DFT results

With r2SCAN+rVV10, we obtain for 1,2,4-triazole adsorbed on W(110), with half a layer of O in threefold hollows (2×1) (coverage 0.88 per nm², intact) (remark: at best metastable, as a reacted form is lower in r2SCAN+rVV10) a min. d(N–W), adsorbate N to surface W of 2.25 Å, a shortest N-H···O hydrogen bond length, from adsorbate H to acceptor O of 1.83 Å, a maximum change in N–H bond length upon adsorption of 0.019 Å, a maximum change in C–N bond length upon adsorption of -0.017 Å and a largest N-N bond length change upon adsorption of 0.005 Å.